gas-phase dissociative electron attachment e⁻ + MgPhCl → MgPh + Cl⁻ | ωB97M-V//ωB97X-D3(BJ) (remark: not checked against measurements) | thermochemical threshold energy at 0 K 1.31 eV
the gas-phase dissociative ionization e⁻ + Zr(NMe2)3(OSiH3) → Zr(NMe2)3⁺ + SiH3O + 2 e⁻ | B2GP-PLYP-D3(BJ)//ωB97X-D3(BJ) (remark: not checked against measurements) | thermochemical threshold energy at 0 K 11.08 eV
gas-phase ion-pair formation e⁻ + Ti(OtBu)4 → Ti(OtBu)3⁺ + OtBu⁻ + e⁻ | B2GP-PLYP-D3(BJ)//ωB97X-D3(BJ) (remark: not checked against measurements) | thermochemical threshold energy at 0 K 8.60 eV
gas-phase dissociative electron attachment e⁻ + W(CO)5(PMe3) → W(CO)5⁻ + PMe3 | PBE0-D3(BJ)//ωB97X-D3(BJ) (remark: not checked against measurements) | thermochemical threshold energy at 0 K 0.12 eV
gas-phase dissociative electron attachment e⁻ + ScEt2(NH2) → ScEt(NH2)⁻ + C2H5 | ωB97M-V//ωB97X-D3(BJ) (remark: not checked against measurements) | thermochemical threshold energy at 0 K 2.19 eV
gas-phase dissociative electron attachment e⁻ + SnMe(OMe)2 → Sn(OMe)2⁻ + CH3 | CCSD(T)//ωB97X-D3(BJ) (remark: not checked against measurements) | thermochemical threshold energy at 0 K 0.06 eV
gas-phase dissociative ionization e⁻ + YCl2(OtBu) → YCl(OtBu) + Cl⁺ + 2 e⁻ | B2GP-PLYP-D3(BJ)//ωB97X-D3(BJ) (remark: not checked against measurements) | thermochemical threshold energy at 0 K 18.12 eV
the gas-phase dissociative ionization e⁻ + TaCl5(AsH3) → TaCl5⁺ + AsH3 + 2 e⁻ | CCSD(T)//ωB97X-D3(BJ) (remark: not checked against measurements) | thermochemical threshold energy at 0 K 10.81 eV
gas-phase dissociative electron attachment e⁻ + La(SiMe3)Cl2 → LaCl2⁻ + SiMe3 | B2GP-PLYP-D3(BJ)//ωB97X-D3(BJ) (remark: not checked against measurements) | thermochemical threshold energy at 0 K 1.10 eV
the gas-phase dissociative ionization e⁻ + WF2Cl4 → WF2Cl3⁺ + Cl + 2 e⁻ | CCSD(T)//ωB97X-D3(BJ) (remark: not checked against measurements; some of this molecule's thresholds have a large triples correction) | thermochemical threshold energy at 0 K 11.02 eV
gas-phase dissociative electron attachment e⁻ + Pt(OH)(Me-amd) → Pt(Me-amd)⁻ (rearranged) + OH, Me-amd: N,N'-dimethylacetamidinato | ωB97M-V//ωB97X-D3(BJ) (remark: not checked against measurements) | thermochemical threshold energy at 0 K 2.36 eV
gas-phase dissociative ionization e⁻ + AsH(OiPr)2 → As(OiPr)2 + H⁺ + 2 e⁻ | r2SCAN-D4//ωB97X-D3(BJ) (remark: not checked against measurements) | thermochemical threshold energy at 0 K 16.42 eV
dissociative electron ionisation of an isolated MnCl(CO)3 molecule into MnCl(CO)2⁺, neutral CO and 2 outgoing electrons | CCSD(T)//ωB97X-D3(BJ) (remark: not checked against measurements; a large triples correction) | thermochemical threshold energy at 0 K 8.03 eV
gas-phase dissociative ionization e⁻ + Co(iPr-amd)2 → Co(iPr-amd)⁺ + iPr-amd + 2 e⁻, iPr-amd: N,N'-diisopropylacetamidinato | B2GP-PLYP-D3(BJ)//ωB97X-D3(BJ) (remark: not checked against measurements) | thermochemical threshold energy at 0 K 10.25 eV
gas-phase dissociative electron attachment e⁻ + GaMe2(tBu) → GaMe2⁻ + tBu | CCSD(T)//ωB97X-D3(BJ) (remark: not checked against measurements) | thermochemical threshold energy at 0 K 1.81 eV
the gas-phase ion-pair formation e⁻ + Ni(CO)(PH3) → Ni(PH3)⁻ (as loosely held pieces) + CO⁺ + e⁻ | ωB97M-V//ωB97X-D3(BJ) (remark: not checked against measurements; unsure, as CCSD(T) disagrees; the double hybrid and the other functionals disagree) | thermochemical threshold energy at 0 K 15.70 eV
the gas-phase ion-pair formation e⁻ + SiCl3(iPr-amd) → SiCl3⁻ + iPr-amd⁺ (rearranged) + e⁻, iPr-amd: N,N'-diisopropylacetamidinato | r2SCAN-D4//ωB97X-D3(BJ) (remark: not checked against measurements) | thermochemical threshold energy at 0 K 6.89 eV
the gas-phase dissociative electron attachment e⁻ + YCl2(NiPr2) → YCl2 + NiPr2⁻ | B2GP-PLYP-D3(BJ)//ωB97X-D3(BJ) (remark: not checked against measurements) | thermochemical threshold energy at 0 K 3.25 eV
gas-phase dissociative electron attachment e⁻ + ScCl2(OSiMe3) → ScCl(OSiMe3) + Cl⁻ | B2GP-PLYP-D3(BJ)//ωB97X-D3(BJ) (remark: not checked against measurements) | thermochemical threshold energy at 0 K 1.77 eV
gas-phase dissociative ionization e⁻ + Si(OMe)3(dmae) → Si(OMe)2(dmae) + OCH3⁺ (rearranged) + 2 e⁻, dmae: 2-dimethylaminoethoxo | r2SCAN-D4//ωB97X-D3(BJ) (remark: not checked against measurements) | thermochemical threshold energy at 0 K 12.19 eV
the gas-phase dissociative ionization e⁻ + GaMe2(SiCl3) → GaMe(SiCl3)⁺ + CH3 + 2 e⁻ | CCSD(T)//ωB97X-D3(BJ) (remark: not checked against measurements) | thermochemical threshold energy at 0 K 9.67 eV
gas-phase dissociative ionization e⁻ + La(NHMe)3 → La(NHMe)2 + NHMe⁺ (rearranged) + 2 e⁻ | r2SCAN-D4//ωB97X-D3(BJ) (remark: not checked against measurements) | thermochemical threshold energy at 0 K 9.65 eV
gas-phase dissociative ionization e⁻ + SnH2(NMe2) → SnH2 + NMe2⁺ (rearranged) + 2 e⁻ | B2GP-PLYP-D3(BJ)//ωB97X-D3(BJ) (remark: not checked against measurements) | thermochemical threshold energy at 0 K 7.37 eV
gas-phase electron-impact dissociative ionization AsH2(NiPr2) + e⁻ → NiPr2⁺ (rearranged) + AsH2 + 2e⁻ | B2GP-PLYP-D3(BJ)//ωB97X-D3(BJ) (remark: not checked against measurements) | thermochemical threshold energy at 0 K 6.78 eV
gas-phase dissociative ionization e⁻ + Zr(NMe2)3(SMe) → Zr(NMe2)2(SMe)⁺ + NMe2 + 2 e⁻ | B2GP-PLYP-D3(BJ)//ωB97X-D3(BJ) (remark: not checked against measurements) | thermochemical threshold energy at 0 K 9.40 eV
gas-phase dissociative ionization e⁻ + SiF2(SMe) → SiF2 + SMe⁺ (rearranged) + 2 e⁻ | ωB97M-V//ωB97X-D3(BJ) (remark: not checked against measurements) | thermochemical threshold energy at 0 K 9.31 eV
the gas-phase ion-pair formation e⁻ + Ru(vtms)(CO)3 → Ru(CO)3⁻ + SiMe3(vinyl)⁺ + e⁻, vtms: vinyltrimethylsilane | B2GP-PLYP-D3(BJ)//ωB97X-D3(BJ) (remark: not checked against measurements) | thermochemical threshold energy at 0 K 9.00 eV
gas-phase electron-impact dissociative ionization OsO3F2 + e⁻ → O⁺ + OsO2F2 + 2e⁻ | CCSD(T)//ωB97X-D3(BJ) (remark: not checked against measurements; a large triples correction) | thermochemical threshold energy at 0 K 17.13 eV
the gas-phase ion-pair formation e⁻ + Ga(NMe2)3 → Ga(NMe2)2⁻ + NMe2⁺ (rearranged) + e⁻ | PBE0-D3(BJ)//ωB97X-D3(BJ) (remark: not checked against measurements) | thermochemical threshold energy at 0 K 7.33 eV
gas-phase dissociative ionization e⁻ + CrCp(OH) → Cr(OH)⁺ + Cp + 2 e⁻ | ωB97M-V//ωB97X-D3(BJ) (remark: not checked against measurements) | thermochemical threshold energy at 0 K 10.79 eV
gas-phase dissociative electron attachment e⁻ + InMe2(NC4H8) → InMe2⁻ + NC4H8, ligand: pyrrolidino | CCSD(T)//ωB97X-D3(BJ) (remark: not checked against measurements) | thermochemical threshold energy at 0 K 1.46 eV
gas-phase dissociative ionization e⁻ + SeCl(NHtBu) → SeCl⁺ + NHtBu + 2 e⁻ | ωB97M-V//ωB97X-D3(BJ) (remark: not checked against measurements) | thermochemical threshold energy at 0 K 11.84 eV